Computed values

Formula	Case	Method	Remark	Result
aqueous HF/H<sub>3</sub>O⁺ cleavage of the Ge–Ge bond in GeH<sub>2</sub>(OH)–GeH<sub>3</sub>, a cluster model for germanium	direct reaction with 1 M pre-associated etchant without forming an adduct, 3 extra explicit solvent waters	ωB97M-V/SMD//B3LYP-D4	this method missed its lab check	relative Gibbs energy of the pre-reactive complex (25 °C, separated reactants as zero) 16.5 kJ mol⁻¹; ΔG<sub>TS</sub> vs. isolated reactants (Ge–F formation + Ge–Ge scission + 3 H transfers, T = 25 °C) 153.9 kJ mol⁻¹; relative Gibbs energy of the post-reaction complex (25 °C, separated reactants as zero) -4.5 kJ mol⁻¹
Si(SiH<sub>3</sub>)(OH)<sub>2</sub>-H + H2O (aqueous Si–H cleavage, NH<sub>3</sub>-assisted, Si cluster model)	3 additional explicit H₂O, etchant at 1 mol L⁻¹, associative reaction path	DLPNO-CCSD(T)/CBS//B3LYP-D4 plus ωB97M-V/SMD solvation	this method missed its lab check	relative Gibbs energy of the pre-reactive complex (25 °C, separated reactants as zero) 20.2 kJ mol⁻¹; ΔG‡(TS1) vs. separated reactants (Si–O formation + H transfer, 25 °C) 58.7 kJ mol⁻¹; Gibbs free energy change for forming the intermediate adduct from the separated reactants at 25 °C 50.7 kJ mol⁻¹; ΔG‡ of TS2 (Si–H scission with H transfer, 25 °C) measured from the separated reactants 81.4 kJ mol⁻¹; relative Gibbs energy of the post-reaction complex (25 °C, separated reactants as zero) -67.7 kJ mol⁻¹
aqueous acid attack by H<sub>3</sub>O⁺ on cluster-modeled SiO<sub>2</sub> (Si(OH)F<sub>2</sub>-OSiH<sub>3</sub>) with hydrolytic Si-O bond rupture	no additional explicit H2O molecules, 1 mol/L etchant, associative route	PBE0-D3(BJ)/SMD//B3LYP-D4	this method missed its lab check; with so few waters the separated reactants lie too high, so the etchant seems too reactive	relative Gibbs energy of the pre-reactive complex (25 °C, separated reactants as zero) 5.1 kJ mol⁻¹; ΔG‡(TS1) vs. separated reactants (Si–O formation + H transfer, 25 °C) 96.4 kJ mol⁻¹; Gibbs free energy change for forming the intermediate adduct from the separated reactants at 25 °C 60.8 kJ mol⁻¹; ΔG‡ of the second TS (Si–O scission with H transfer, 25 °C) measured from the separated reactants 92.2 kJ mol⁻¹; relative Gibbs energy of the post-reaction complex (25 °C, separated reactants as zero) 42.4 kJ mol⁻¹
F⁻-induced Ge–Si bond scission in the SiGe model cluster Ge(SiH<sub>3</sub>)(OH)F-SiH<sub>3</sub> in water	3 additional explicit H₂O, etchant at 1 mol L⁻¹, associative reaction path	ωB97M-V/C-PCM//B3LYP-D4	this method missed its lab check	relative Gibbs energy of the pre-reactive complex (25 °C, separated reactants as zero) 24.3 kJ mol⁻¹; relative free energy ΔG of the adduct IM1 at 25 °C (separated reactants taken as zero) 9.5 kJ mol⁻¹; ΔG of TS2 relative to the separated reactants (Ge–O formation and Ge–Si cleavage, 25 °C) 121.0 kJ mol⁻¹; ΔG of the second intermediate vs. separated reactants (bond broken, new group bound to the center, 25 °C) 109.5 kJ mol⁻¹; Gibbs free energy of TS3 (H transfer) relative to the separated reactants at 25 °C 110.1 kJ mol⁻¹; relative Gibbs energy of the post-reaction complex (25 °C, separated reactants as zero) -28.4 kJ mol⁻¹
hydrolytic cleavage of the silicon–nitrogen bond of the SiCN model compound Si(CH<sub>3</sub>)<sub>2</sub>(NH<sub>2</sub>)-NHSiH<sub>3</sub> facilitated by aqueous NH<sub>3</sub>	3 additional explicit H₂O, etchant at 1 mol L⁻¹, associative reaction path	ωB97M-V/C-PCM//B3LYP-D4	this method missed its lab check	relative Gibbs energy of the pre-reactive complex (25 °C, separated reactants as zero) 32.3 kJ mol⁻¹; ΔG‡(TS1) vs. separated reactants (Si–O formation + H transfer, 25 °C) 102.4 kJ mol⁻¹; Gibbs free energy change for forming the intermediate adduct from the separated reactants at 25 °C 21.7 kJ mol⁻¹; ΔG(separated reactants → TS2) for Si–N bond cleavage with 2 transfers of H at 25 °C 67.4 kJ mol⁻¹; relative Gibbs energy of the post-reaction complex (25 °C, separated reactants as zero) -1.9 kJ mol⁻¹
aq. ClO⁻ oxidation of SiH(GeH<sub>3</sub>)(OH)-GeH<sub>3</sub> (Si-Ge bond, cluster model for SiGe)	one-step oxidation pathway at c<sub>etchant</sub> = 1 M, model with 3 additional explicit H₂O	ωB97M-V/SMD//B3LYP-D4	this method missed its lab check	relative Gibbs energy of the pre-reactive complex (25 °C, separated reactants as zero) 18.4 kJ mol⁻¹; Gibbs energy of the transition state relative to the separated reactants (Si-O forms, Ge-O forms, Si-Ge breaks and O-Cl breaks, 25 °C) 39.4 kJ/mol; relative Gibbs energy of the post-reaction complex (25 °C, separated reactants as zero) -419.7 kJ mol⁻¹
the aqueous cleavage of the Sn-O bond of Sn(OH)3-OSn(OH)3 (a cluster model of SnO2) by HF2⁻	3 further explicit waters, etchant at 1 mol/L, a path on which the metal first binds the new group	ωB97M-V/SMD//B3LYP-D4	this method missed its lab check; includes the metal's uptake of water; the metal may hold too few waters; forms with a further bridge, which can be much lower, were left out	relative Gibbs energy of the pre-reactive complex (25 °C, separated reactants as zero) -89.4 kJ mol⁻¹; ΔG‡(TS1) vs. separated reactants (Sn–F formation + H transfer, 25 °C) -78.9 kJ mol⁻¹; relative Gibbs energy of intermediate 1 (bond intact, new group other than H2O on the metal center, 25 °C, separated reactants = 0) -117.6 kJ mol⁻¹; ΔG<sub>TS2</sub> relative to the free reactants (Sn-F bond forming, T = 25 °C) -85.7 kJ mol⁻¹; G<sub>rel</sub> of intermediate 2 after coordination of a new non-water ligand to the metal and before bond cleavage (25 °C, reference: separated reactants) -156.2 kJ mol⁻¹; free energy of the third transition state (Sn-O bond breaking) with respect to the isolated reactants at 25 °C -102.5 kJ mol⁻¹
HF-assisted aqueous peroxyacetic acid oxidation of Si-H in the Si(SiH<sub>3</sub>)<sub>2</sub>(OH)-H model cluster of silicon	+3 explicit H2O, [preassociated etchant] = 1 M, stepwise oxidation	ωB97M-V/C-PCM//B3LYP-D4	this method missed its lab check	relative Gibbs energy of the pre-reactive complex (25 °C, separated reactants as zero) 21.3 kJ mol⁻¹; relative free energy ΔG of the adduct IM1 at 25 °C (separated reactants taken as zero) 65.4 kJ mol⁻¹; G(TS2, 4 H transfers) − G(separated reactants) at 25 °C 70.8 kJ mol⁻¹; G(INT2, adduct) − G(separated reactants) at 25 °C 36.0 kJ mol⁻¹; Gibbs energy of the third transition state relative to the separated reactants (H-O forms, Si-H breaks, O-O breaks and 3 H transfers, 25 °C) 107.2 kJ/mol; relative Gibbs energy of the post-reaction complex (25 °C, separated reactants as zero) -437.3 kJ mol⁻¹
AlCl2(H2O)-PH2 + Br2 reaction in water (Al–P bond oxidation, cluster model of AlP)	1 M etchant, +3 explicit H2O, multi-step oxidation	LC-ωPBE-D3(BJ)/SMD//B3LYP-D4	this method missed its lab check; includes the metal's uptake of water; the metal may hold too few waters	relative Gibbs energy of the pre-reactive complex (25 °C, separated reactants as zero) -6.0 kJ mol⁻¹; Gibbs energy of the intermediate relative to the separated reactants (with the bond whole and no new group other than water on the metal after the oxidant has split, 25 °C) -257.4 kJ/mol; free energy of the second transition state (Al–P bond breaking) relative to the isolated reactants at 25 °C -244.3 kJ mol⁻¹; relative Gibbs energy of the post-reaction complex (25 °C, separated reactants as zero) -268.5 kJ mol⁻¹
the aqueous cleavage of the Si-C bond of Si(CH3)(OH)2-CH3 (a cluster model of a low-k organosilicate) by OH⁻	3 further explicit waters, etchant at 1 mol/L, associative path	ωB97M-V/C-PCM//B3LYP-D4	this method missed its lab check	relative Gibbs energy of the pre-reactive complex (25 °C, separated reactants as zero) -3.9 kJ mol⁻¹; free energy of the Si–O bond-forming transition state TS1 relative to the isolated reactants at 25 °C 64.4 kJ mol⁻¹; Gibbs free energy change for forming the intermediate adduct from the separated reactants at 25 °C 52.1 kJ mol⁻¹; Gibbs free energy change ΔG on going from the separated reactants to the second TS (Si–C scission and hydrogen transfer) at 25 °C 124.1 kJ mol⁻¹; relative Gibbs energy of the post-reaction complex (25 °C, separated reactants as zero) -94.1 kJ mol⁻¹
the aqueous cleavage of the W-O bond of WO2(OH)-OWO2OH (a cluster model of WO3) by HF	4 further explicit waters, etchant at 1 mol/L, a path on which the metal first binds the new group	ωB97M-V/C-PCM//B3LYP-D4	this method missed its lab check; includes the metal's uptake of water; the metal may hold too few waters; forms with a further bridge, which can be much lower, were left out	relative Gibbs energy of the pre-reactive complex (25 °C, separated reactants as zero) -74.7 kJ mol⁻¹; G<sub>rel</sub> of the 1st TS (W–F formation with 2-fold H transfer, 25 °C, separated reactants as reference) -53.3 kJ mol⁻¹; ΔG of the intermediate vs. separated reactants (bond intact, new ligand other than H2O on the metal, 25 °C) -105.9 kJ mol⁻¹; free energy of the second transition state (W–O bond breaking) relative to the isolated reactants at 25 °C -48.4 kJ mol⁻¹; relative Gibbs energy of the post-reaction complex (25 °C, separated reactants as zero) -84.9 kJ mol⁻¹
Sn–O bond cleavage in SnF<sub>3</sub>-OSn(OH)<sub>3</sub> (a cluster model of SnO<sub>2</sub>) by H<sub>3</sub>PO<sub>4</sub> in aqueous solution	pathway with the entering group first bound to the metal, at 1 M etchant with 3 more explicit waters	PBE0-D3(BJ)/SMD//B3LYP-D4	this method missed its lab check; includes the metal's uptake of water; the metal may hold too few waters; forms with a further bridge, which can be much lower, were left out	relative Gibbs energy of the pre-reactive complex (25 °C, separated reactants as zero) -134.8 kJ mol⁻¹; ΔG of the intermediate vs. separated reactants (bond intact, new ligand other than H2O on the metal, 25 °C) -165.8 kJ mol⁻¹; relative Gibbs energy of the post-reaction complex (25 °C, separated reactants as zero) -138.9 kJ mol⁻¹
aqueous cleavage of the Hf-O bond of Hf(OH)3-OZr(OH)3 (a cluster model of doped or mixed HfO2) by F⁻	pathway with the entering group first bound to the metal, at 1 M etchant with 3 more explicit waters	ωB97M-V/C-PCM//B3LYP-D4	this method missed its lab check; includes the metal's uptake of water; the metal may hold too few waters; forms with a further bridge, which can be much lower, were left out	relative Gibbs energy of the pre-reactive complex (25 °C, separated reactants as zero) -101.2 kJ mol⁻¹; free energy of the Hf–F bond-forming transition state TS1 relative to the isolated reactants at 25 °C -85.8 kJ mol⁻¹; ΔG of the intermediate vs. separated reactants (bond intact, new ligand other than H2O on the metal, 25 °C) -183.1 kJ mol⁻¹; free energy of the second transition state (Hf–O bond breaking) relative to the isolated reactants at 25 °C -120.1 kJ mol⁻¹
aqueous cleavage of the Si-Si bond of SiH(OSiH3)(SiH3)-SiH3 (a cluster model of silicon's native oxide) by F⁻ with NH4⁺	3 additional explicit water molecules, 1 M preassociated etchant, associative pathway	PBE0-D3(BJ)/SMD//B3LYP-D4	this method missed its lab check	relative Gibbs energy of the pre-reactive complex (25 °C, separated reactants as zero) 20.8 kJ mol⁻¹; relative free energy ΔG of the adduct IM1 at 25 °C (separated reactants taken as zero) 33.5 kJ mol⁻¹; ΔG of the second intermediate vs. separated reactants (bond broken, new group bound to the center, 25 °C) 67.4 kJ mol⁻¹; ΔG‡ of TS3 (step with 2 H transfers) with respect to the separated reactants at 25 °C 77.5 kJ mol⁻¹; relative Gibbs energy of the post-reaction complex (25 °C, separated reactants as zero) -48.7 kJ mol⁻¹
acid hydrolysis of the Si–H bond in Si(OH)<sub>3</sub>-H by aqueous H<sub>3</sub>O⁺	3 additional explicit H₂O, etchant at 1 mol L⁻¹, associative reaction path	ωB97M-V/SMD//B3LYP-D4	this method missed its lab check; probably too high, as the hydronium must stay beside the bond	relative Gibbs energy of the pre-reactive complex (25 °C, separated reactants as zero) 29.4 kJ mol⁻¹; relative free energy ΔG of the adduct IM1 at 25 °C (separated reactants taken as zero) 62.7 kJ mol⁻¹; G(INT2, adduct) − G(separated reactants) at 25 °C 65.6 kJ mol⁻¹; Gibbs energy of the third transition state relative to the separated reactants (Si-H breaks and 2 H transfers, 25 °C) 121.0 kJ/mol
reaction in which H<sub>3</sub>PO<sub>4</sub> cleaves the W–N bond of WO<sub>2</sub>(OH)-NHWO<sub>2</sub>OH, a model fragment of an oxidised tungsten nitride surface, in an aqueous medium	pathway with the entering group first bound to the metal, at 1 M etchant with 3 more explicit waters	r2SCAN-D4/SMD//B3LYP-D4	this method missed its lab check; includes the metal's uptake of water; the metal may hold too few waters; forms with a further bridge, which can be much lower, were left out	relative Gibbs energy of the pre-reactive complex (25 °C, separated reactants as zero) -48.4 kJ mol⁻¹; ΔG‡(TS1) vs. separated reactants (W–O formation + H transfer, 25 °C) -20.6 kJ mol⁻¹; relative Gibbs energy of intermediate 1 (bond intact, new group other than H2O on the metal center, 25 °C, separated reactants = 0) -66.0 kJ mol⁻¹; ΔG<sub>TS2</sub> relative to the free reactants (W-O bond forming, T = 25 °C) -45.4 kJ mol⁻¹; G<sub>rel</sub> of intermediate 2 after coordination of a new non-water ligand to the metal and before bond cleavage (25 °C, reference: separated reactants) -62.6 kJ mol⁻¹; relative Gibbs energy of the post-reaction complex (25 °C, separated reactants as zero) -117.4 kJ mol⁻¹
Si–O bond cleavage of Si(OH)<sub>3</sub>–OSi(CH<sub>3</sub>)<sub>3</sub> by the F⁻ anion in aqueous solution (cluster model of a silylated oxide or low-k dielectric film)	3 additional explicit H₂O, etchant at 1 mol L⁻¹, associative reaction path	LC-ωPBE-D3(BJ)/SMD//B3LYP-D4	this method missed its lab check	relative Gibbs energy of the pre-reactive complex (25 °C, separated reactants as zero) 17.5 kJ mol⁻¹; free energy of the Si–F bond-forming transition state TS1 relative to the isolated reactants at 25 °C 60.1 kJ mol⁻¹; Gibbs free energy change for forming the intermediate adduct from the separated reactants at 25 °C 46.7 kJ mol⁻¹; free energy of the second transition state (Si–O bond breaking) relative to the isolated reactants at 25 °C 86.4 kJ mol⁻¹; relative Gibbs energy of the post-reaction complex (25 °C, separated reactants as zero) 48.1 kJ mol⁻¹
Nb–N bond-breaking step in wet etching of surface-oxidized niobium nitride by aqueous HF with H3O⁺ (NbO(OH)2-NHNbO(OH)2 cluster)	1 M pre-complexed etchant, +3 explicit H2O, new metal-ligand bond forms first	ωB97M-V/C-PCM//B3LYP-D4	this method missed its lab check; includes the metal's uptake of water; the metal may hold too few waters; forms with a further bridge, which can be much lower, were left out	relative Gibbs energy of the pre-reactive complex (25 °C, separated reactants as zero) -110.3 kJ mol⁻¹; ΔG‡(TS1) vs. separated reactants (Nb–F formation + H transfer, 25 °C) -96.2 kJ mol⁻¹; ΔG of the intermediate vs. separated reactants (bond intact, new ligand other than H2O on the metal, 25 °C) -162.3 kJ mol⁻¹; free energy of the second transition state (Nb–N bond breaking) relative to the isolated reactants at 25 °C -132.5 kJ mol⁻¹; relative Gibbs energy of the post-reaction complex (25 °C, separated reactants as zero) -229.8 kJ mol⁻¹
oxidation of the Ge–H bond in the SiGe cluster model Ge(GeH<sub>3</sub>)(SiH<sub>3</sub>)<sub>2</sub>–H by HO<sub>2</sub>⁻ in water	one-step oxidation pathway at c<sub>etchant</sub> = 1 M, model with 3 additional explicit H₂O	ωB97M-V/C-PCM//B3LYP-D4	this method missed its lab check	relative Gibbs energy of the pre-reactive complex (25 °C, separated reactants as zero) 28.4 kJ mol⁻¹; relative Gibbs energy of the post-reaction complex (25 °C, separated reactants as zero) -324.9 kJ mol⁻¹
Al–N bond cleavage in Al(OH)<sub>2</sub>(H<sub>2</sub>O)-NH<sub>2</sub> (a cluster model of AlN) by HF in aqueous solution	pathway with the entering group first bound to the metal, at 1 M etchant with 3 more explicit waters	PBE0-D3(BJ)/SMD//B3LYP-D4	this method missed its lab check; includes the metal's uptake of water; the metal may hold too few waters	relative Gibbs energy of the pre-reactive complex (25 °C, separated reactants as zero) -0.7 kJ mol⁻¹; ΔG‡(TS1) vs. separated reactants (Al–F formation + H transfer, 25 °C) 22.5 kJ mol⁻¹; ΔG of the intermediate vs. separated reactants (bond intact, new ligand other than H2O on the metal, 25 °C) -32.3 kJ mol⁻¹; free energy of the second transition state (Al–N bond breaking) relative to the isolated reactants at 25 °C -1.6 kJ mol⁻¹; relative Gibbs energy of the post-reaction complex (25 °C, separated reactants as zero) -50.1 kJ mol⁻¹
the aqueous cleavage of the Si-N bond of SiF3-NHCH3 (a cluster model of SiCN) by HF2⁻	3 further explicit waters, etchant at 1 mol/L, associative path	PBE0-D3(BJ)/SMD//B3LYP-D4	this method missed its lab check	relative Gibbs energy of the pre-reactive complex (25 °C, separated reactants as zero) 27.1 kJ mol⁻¹; relative free energy ΔG of the adduct IM1 at 25 °C (separated reactants taken as zero) -15.3 kJ mol⁻¹; G(TS2, 2 H transfers) − G(separated reactants) at 25 °C -7.4 kJ mol⁻¹; G(INT2, adduct) − G(separated reactants) at 25 °C -50.6 kJ mol⁻¹; Gibbs energy of the third activated complex (Si-F bond forming) minus the summed Gibbs energies of the individual reactants at 25 °C -29.9 kJ mol⁻¹; ΔG(INT3, adduct) vs. separated reactants at 25 °C -99.5 kJ mol⁻¹
aqueous cleavage of the Si-H bond of SiH2(CH3)-H (a cluster model of hydrogen-rich SiC or SiCO) by F⁻	3 additional explicit H₂O, etchant at 1 mol L⁻¹, associative reaction path	r2SCAN-D4/SMD//B3LYP-D4	this method missed its lab check	relative Gibbs energy of the pre-reactive complex (25 °C, separated reactants as zero) 29.5 kJ mol⁻¹; free energy of the Si–F bond-forming transition state TS1 relative to the isolated reactants at 25 °C 74.6 kJ mol⁻¹; Gibbs free energy change for forming the intermediate adduct from the separated reactants at 25 °C 65.5 kJ mol⁻¹; ΔG‡ of TS2 (Si–H scission with H transfer, 25 °C) measured from the separated reactants 90.6 kJ mol⁻¹; relative Gibbs energy of the post-reaction complex (25 °C, separated reactants as zero) -15.0 kJ mol⁻¹
aqueous cleavage of the Si-O bond of SiH(SiH3)2-OH (a cluster model of silicon) by acid hydrolysis with H3O⁺	3 additional explicit H₂O, etchant at 1 mol L⁻¹, associative reaction path	ωB97M-V/SMD//B3LYP-D4	this method missed its lab check; probably too high, as the hydronium must stay beside the bond	relative Gibbs energy of the pre-reactive complex (25 °C, separated reactants as zero) 29.2 kJ mol⁻¹; ΔG‡(TS1) vs. separated reactants (Si–O formation + H transfer, 25 °C) 53.6 kJ mol⁻¹; Gibbs free energy change for forming the intermediate adduct from the separated reactants at 25 °C 43.5 kJ mol⁻¹; ΔG‡ of the second TS (Si–O scission with H transfer, 25 °C) measured from the separated reactants 53.2 kJ mol⁻¹; relative Gibbs energy of the post-reaction complex (25 °C, separated reactants as zero) 30.9 kJ mol⁻¹
H<sub>3</sub>O⁺-promoted hydrolysis of the Si–N bond of the Si3N4 model cluster SiF<sub>3</sub>-NHSi(NH<sub>2</sub>)<sub>3</sub> in water	3 additional explicit H₂O, etchant at 1 mol L⁻¹, associative reaction path	PBE0-D3(BJ)/SMD//B3LYP-D4	this method missed its lab check	relative Gibbs energy of the pre-reactive complex (25 °C, separated reactants as zero) -15.1 kJ mol⁻¹; free energy of the Si–O bond-forming transition state TS1 relative to the isolated reactants at 25 °C -4.3 kJ mol⁻¹; relative free energy ΔG of the adduct IM1 at 25 °C (separated reactants taken as zero) -27.3 kJ mol⁻¹; G(INT2, adduct) − G(separated reactants) at 25 °C -42.9 kJ mol⁻¹; Gibbs free energy of TS3 (H transfer) relative to the separated reactants at 25 °C -17.5 kJ mol⁻¹; ΔG(INT3, adduct) vs. separated reactants at 25 °C -37.5 kJ mol⁻¹
NH<sub>3</sub>-assisted hydrolysis of the Si–O bond in Si(OSiH<sub>3</sub>)(CH<sub>3</sub>)<sub>2</sub>-OSiH<sub>3</sub> (a low-k organosilicate cluster model) in aqueous solution	3 additional explicit H₂O, etchant at 1 mol L⁻¹, associative reaction path	r2SCAN-D4/SMD//B3LYP-D4	this method missed its lab check	relative Gibbs energy of the pre-reactive complex (25 °C, separated reactants as zero) 31.3 kJ mol⁻¹; ΔG‡(TS1) vs. separated reactants (Si–O formation + H transfer, 25 °C) 69.6 kJ mol⁻¹; Gibbs free energy change for forming the intermediate adduct from the separated reactants at 25 °C 70.4 kJ mol⁻¹; free energy of the second transition state (Si–O bond breaking) relative to the isolated reactants at 25 °C 81.1 kJ mol⁻¹; relative Gibbs energy of the post-reaction complex (25 °C, separated reactants as zero) 20.3 kJ mol⁻¹
the aqueous oxidation of the Si-H bond of SiH-H on an edge of a ten-atom cage cut from silicon and capped with H, as on a (100) face (a cluster model of silicon) by H2O2 with NH3	3 further explicit waters, etchant at 1 mol/L, its parts already together, multistep oxidation	ωB97M-V/SMD//B3LYP-D4	this method missed its lab check	relative Gibbs energy of the pre-reactive complex (25 °C, separated reactants as zero) 30.0 kJ mol⁻¹; free energy of the Si–O bond-forming transition state TS1 relative to the isolated reactants at 25 °C 65.5 kJ mol⁻¹; Gibbs free energy change for forming the intermediate adduct from the separated reactants at 25 °C 48.5 kJ mol⁻¹; relative Gibbs energy of the post-reaction complex (25 °C, separated reactants as zero) -387.6 kJ mol⁻¹
aqueous H<sub>2</sub>O<sub>2</sub> with HF oxidizing the Ge-Ge bond of the germanium model cluster GeH(GeH<sub>3</sub>)(OH)-GeH<sub>3</sub>	+3 explicit H2O, [preassociated etchant] = 1 M, stepwise oxidation	ωB97M-V/C-PCM//B3LYP-D4	this method missed its lab check	relative Gibbs energy of the pre-reactive complex (25 °C, separated reactants as zero) 28.2 kJ mol⁻¹; Gibbs free energy change for forming the intermediate adduct from the separated reactants at 25 °C 21.8 kJ mol⁻¹; free energy of the second transition state (Ge–O bond forming, Ge–Ge and O–O bonds breaking, hydrogen transfer) with respect to the isolated reactants at 25 °C 135.0 kJ mol⁻¹; relative Gibbs energy of the post-reaction complex (25 °C, separated reactants as zero) -361.6 kJ mol⁻¹
F⁻-induced Ta–O bond scission in the Ta<sub>2</sub>O<sub>5</sub> model cluster TaO(OH)<sub>2</sub>-OTaO(OH)<sub>2</sub> in water	pathway with the entering group first bound to the metal, at 1 M etchant with 6 more explicit waters	PBE0-D3(BJ)/SMD//B3LYP-D4	this method missed its lab check; includes the metal's uptake of water; the metal may hold too few waters; forms with a further bridge, which can be much lower, were left out	relative Gibbs energy of the pre-reactive complex (25 °C, separated reactants as zero) -82.6 kJ mol⁻¹; free energy of the Ta–F bond-forming transition state TS1 relative to the isolated reactants at 25 °C -67.1 kJ mol⁻¹; relative Gibbs energy of intermediate 1 (bond intact, new group other than H2O on the metal center, 25 °C, separated reactants = 0) -107.6 kJ mol⁻¹; G<sub>rel</sub> of the 2nd TS (H transfer, 25 °C, reference: reactants at infinite separation) -77.8 kJ mol⁻¹; G<sub>rel</sub> of intermediate 2 after coordination of a new non-water ligand to the metal and before bond cleavage (25 °C, reference: separated reactants) -89.5 kJ mol⁻¹; free energy of the third transition state (Ta-O bond breaking) with respect to the isolated reactants at 25 °C -63.0 kJ mol⁻¹
Si–N bond cleavage by aqueous H<sub>2</sub>PO<sub>4</sub>⁻ in the silicon nitride cluster model Si(NHSiH<sub>3</sub>)(OH)<sub>2</sub>-NHSiH<sub>3</sub>	3 additional explicit H₂O, etchant at 1 mol L⁻¹, associative reaction path	PBE0-D3(BJ)/SMD//B3LYP-D4	this method missed its lab check	relative Gibbs energy of the pre-reactive complex (25 °C, separated reactants as zero) 0.1 kJ mol⁻¹; free energy of the Si–O bond-forming transition state TS1 relative to the isolated reactants at 25 °C 54.8 kJ mol⁻¹; Gibbs free energy change for forming the intermediate adduct from the separated reactants at 25 °C -1.0 kJ mol⁻¹; free energy of the second transition state (Si–N bond breaking) relative to the isolated reactants at 25 °C 5.2 kJ mol⁻¹; relative Gibbs energy of the post-reaction complex (25 °C, separated reactants as zero) -34.9 kJ mol⁻¹
the aqueous cleavage of the Si-O bond of Si(OH)3-OTi(OH)3 (a cluster model of a silicate of Ti) by HF2⁻	3 further explicit waters, etchant at 1 mol/L, associative path	r2SCAN-D4/SMD//B3LYP-D4	this method missed its lab check; includes the metal's uptake of water; the metal may hold too few waters; forms with a further bridge, which can be much lower, were left out	relative Gibbs energy of the pre-reactive complex (25 °C, separated reactants as zero) -23.1 kJ mol⁻¹; free energy of the Si–F bond-forming transition state TS1 relative to the isolated reactants at 25 °C 16.6 kJ mol⁻¹; Gibbs free energy change for forming the intermediate adduct from the separated reactants at 25 °C -8.3 kJ mol⁻¹; free energy of the second transition state (Si–O bond breaking) relative to the isolated reactants at 25 °C 15.2 kJ mol⁻¹
reaction Si(SiH<sub>3</sub>)F<sub>2</sub>-SiH<sub>3</sub> + H2O (Si-Si cleavage, aqueous, Si cluster model)	no added explicit waters, c(etchant) = 1 mol dm⁻³, adduct-free direct pathway	DLPNO-CCSD(T)/CBS//B3LYP-D4 plus ωB97M-V/SMD solvation	this method missed its lab check	relative Gibbs energy of the pre-reactive complex (25 °C, separated reactants as zero) 14.4 kJ mol⁻¹; free-energy level of the transition state relative to the separated reactants, Si-O bond making with Si-Si scission and H transfer, 25 °C 151.6 kJ mol⁻¹; relative Gibbs energy of the post-reaction complex (25 °C, separated reactants as zero) -100.9 kJ mol⁻¹
hydrolytic cleavage of the silicon–carbon bond of the low-k organosilicate model compound Si(OH)<sub>3</sub>-CH<sub>3</sub> by H<sub>3</sub>O⁺ in aqueous acid	no added explicit waters, c(etchant) = 1 mol dm⁻³, adduct-free direct pathway	DLPNO-CCSD(T)/CBS//B3LYP-D4 plus ωB97M-V/SMD solvation	this method missed its lab check; a structure keeps a stray imaginary mode; with so few waters the separated reactants lie too high, so the etchant seems too reactive	relative Gibbs energy of the pre-reactive complex (25 °C, separated reactants as zero) -2.1 kJ mol⁻¹